PET-OMat-S (machine-learned potential) gives antifluorite Li₂O (uniaxial [111] strain of +3%) an energy relative to the unstrained cell of 3.096 meV/atom and a uniaxial stress, positive in tension of 3.847 GPa.
PET-OMat-S (machine-learned potential) gives ordered AlAs₀.₂Sb₀.₈ [R3m] (uniaxial [11̄00] strain of +2%) an energy relative to the unstrained cell of 2.742 meV/atom and a uniaxial stress, positive in tension of 1.520 GPa.
rSCAN predicts that BaSe₂S [P4̄2₁m] (uniaxial [100] strain of -2%) has an energy relative to the unstrained cell of 1.129 meV/atom and a uniaxial stress, positive in tension of -0.643 GPa.
PET-OMAD-S (machine-learned potential) predicts that rock-salt SrO [Fm-3m] (+3.6% shear strain between [001] and [110]) has an energy relative to the unstrained cell of 3.547 meV/atom and a shear stress of 1.876 GPa.
r2SCAN meta-GGA predicts that MgCd3SeTe3 [Pmm2] (+2% uniaxial strain along [010]) has an energy relative to the unstrained cell of 1.663 meV/atom and a uniaxial stress, positive in tension of 0.804 GPa.
PET-OMAD-S (machine-learned potential) gives Ge₂Si [I4̄m2] ([001]–[110] shear strain: +3%) an energy relative to the unstrained cell of 3.380 meV/atom and a shear stress of 1.638 GPa.
optPBE-vdW predicts that SrHfO3 [Cmcm] (-1.5% biaxial strain in the (010) plane) has an energy relative to the unstrained cell of 5.180 meV/atom and a mean in-plane stress, positive in tension of -3.742 GPa.
rVV10 gives beta-PbO ((100) in-plane biaxial strain of -1%) an energy relative to the unstrained cell of 1.197 meV/atom and a mean in-plane stress, positive in tension of -0.980 GPa.
PET-OMat-S+D3(BJ) (machine-learned potential) predicts that Ba₂AuSb [Fm3̄m] ((001) in-plane biaxial strain of +4.5%) has an energy relative to the unstrained cell of 29.64 meV/atom and a mean in-plane stress, positive in tension of 2.958 GPa.
DFT (PBEsol) predicts that wolframite-type ScTaO4 [P2/c] (-2% uniaxial strain along [100]) has an energy relative to the unstrained cell of 2.231 meV/atom and a uniaxial stress, positive in tension of -3.021 GPa.
SevenNet-l3i5+D3(BJ) (machine-learned potential) predicts that ordered Hg₀.₂₅Mg₀.₇₅Te [Amm2] (+2% strain along [001], no Poisson relaxation) has an energy relative to the unstrained cell of 1.749 meV/atom and a uniaxial stress, positive in tension of 0.825 GPa.
GFN1-xTB (tight binding) gives GaAl2P3 [P3m1] (+3% uniaxial strain along [0001], other dimensions held) an energy relative to the unstrained cell of 7.711 meV/atom and a uniaxial stress, positive in tension of 3.737 GPa.
r²SCAN+SOC gives InGa2Al3Sb6 [P3m1] (-2% biaxial strain in the (11-20) plane) an energy relative to the unstrained cell of 8.555 meV/atom and a mean in-plane stress, positive in tension of -2.306 GPa.
r2SCAN meta-GGA gives YInO₃ [Pnma] ((001) in-plane biaxial strain of +1.5%) an energy relative to the unstrained cell of 4.864 meV/atom and a mean in-plane stress, positive in tension of 3.946 GPa.
vdW-DF2 predicts that B3 ZnO ((110) in-plane biaxial strain of +0.8%) has an energy relative to the unstrained cell of 0.986 meV/atom and a mean in-plane stress, positive in tension of 1.640 GPa.
optPBE-vdW predicts that Ba₄Ge₃O₁₀ [I4/mmm] (uniaxial [110] strain of +1.5%) has an energy relative to the unstrained cell of 1.941 meV/atom and a uniaxial stress, positive in tension of 3.227 GPa.
AM05 predicts that MgGeO₃ ilmenite (uniaxial [0001] strain of -1%) has an energy relative to the unstrained cell of 0.937 meV/atom and a uniaxial stress, positive in tension of -2.664 GPa.
PET-MAD-S 1.6 (machine-learned potential) predicts that CuAlGaS₃Br [Cm] ([001]–[010] shear strain: +4.5%) has an energy relative to the unstrained cell of 3.548 meV/atom and a shear stress of 1.182 GPa.
r2SCAN meta-GGA gives BaRhO₆I [P312] ([112̄0]–[0001] shear strain: +4.5%) an energy relative to the unstrained cell of 3.224 meV/atom and a shear stress of 1.441 GPa.
r2SCAN meta-GGA predicts that Al₂B₄N₃P₃ [C222] (uniaxial [100] strain of -1.5%) has an energy relative to the unstrained cell of 2.615 meV/atom and a uniaxial stress, positive in tension of -5.276 GPa.
DFT (PBEsol) gives columbite TiO₂ (under biaxial strain of -1.5% in the (001) plane, other dimensions fixed) an energy relative to the unstrained cell of 7.356 meV/atom and a mean in-plane stress, positive in tension of -8.031 GPa.
r2SCAN meta-GGA gives delafossite AgAlO2 [R-3m] (+0.8% biaxial strain in the (10-10) plane) an energy relative to the unstrained cell of 1.889 meV/atom and a mean in-plane stress, positive in tension of 3.378 GPa.
r2SCAN meta-GGA predicts that HfTaPt₁₀ [C2/m] ((001) in-plane biaxial strain of -1%) (remark: doubtful) has an energy relative to the unstrained cell of 2.899 meV/atom.
DFT-LDA predicts that Mo₂W₂Se₇S [Cm] (uniaxial [001] strain of -1.5%) has an energy relative to the unstrained cell of 2.715 meV/atom and a uniaxial stress, positive in tension of -3.037 GPa.